Calculated properties

r2SCAN+rVV10 predicts that the reaction O-H* + Si2Cl6 → O-Si(SiCl3)Cl2* + HCl (first ligand exchange; SiCl3 = trichlorosilyl) on hydroxylated m-ZrO2(-111) surface with 2.3 nm⁻² terminal OH, 2.3 nm⁻² bridging OH and 2.3 nm⁻² H2O (in-plane supercell area of 1.33 nm²) (remark: other bonds change too; the saddle covers only a later part of the step; charges from the smooth valence density) has a Bader charge on the reacting O atom in the transition state of -1.50 e, a Bader charge on the reacting H atom in the transition state of 0.44 e, a Bader charge on the reacting Si atom in the transition state of 2.42 e and a Bader charge on the reacting Cl atom in the transition state of -0.47 e. r2SCAN+rVV10 predicts that the reaction O-H* + FeCp2 → O-Fe(C5H5)* + CpH (first ligand exchange) on α-cristobalite SiO2(101) with 4.9 single silanols per nm² (1.63 nm² cell) (remark: a structure isn't fully relaxed; its electronic state is in doubt) has a Bader charge of the reacting O atom at the transition state of -1.45 e, a Bader charge of the reacting H atom at the transition state of 0.46 e and a Bader charge of the reacting Fe atom at the transition state of 1.03 e. r2SCAN+rVV10 gives the reaction O-H* + Mn(iPr-amd)2 → O-Mn(iPr-amd)* + HiPr-amd (first ligand exchange; iPr-amd = N,N'-diisopropylacetamidinato) on hydroxylated monoclinic HfO2(-111), with 2.3 terminal OH and 2.3 bridging OH per nm² (1.31 nm² cell) (remark: crowded by its periodic images) a Bader charge of the reacting O atom at the transition state of -1.32 e, a Bader charge of the reacting H atom at the transition state of 0.57 e and a Bader charge of the reacting Mn atom at the transition state of 1.42 e. r2SCAN+rVV10 predicts that the etch step HCl(g) → Cl (on 1 Ga) + H (on 1 O) (HCl splitting its H-Cl bond, starting over Ga and O) on fluorine-terminated β-phase Ga2O3(010), terminal F 2.9 nm⁻², bridging F 8.7 nm⁻² (simulation cell of 1.37 nm²) (remark: the surface is metastable, as it has a lower form; charges from the smooth valence density) has a Bader charge of the reacting O atom at the transition state of -1.25 e, a Bader charge of the reacting Ga atom at the transition state of 2.06 e, a Bader charge of the reacting Cl atom at the transition state of -0.45 e and a Bader charge of the reacting H atom at the transition state of 0.47 e.